Computed values

Q: What does HSE06 give for a cobalt dopant on a titanium site (CoTi) in tetragonal SrTiO3 (charge -2, spin 3/2, about Ci symmetry, nucleus: Co with 6 O at 2.05 Å, part of the defect and with the most spin) (remark: not checked against measurements; some of the distortion may be the host's own)?
A: The ⁵⁹Co nuclear quadrupole coupling constant is 112 MHz and the quadrupolar asymmetry parameter η_Q is 0.62.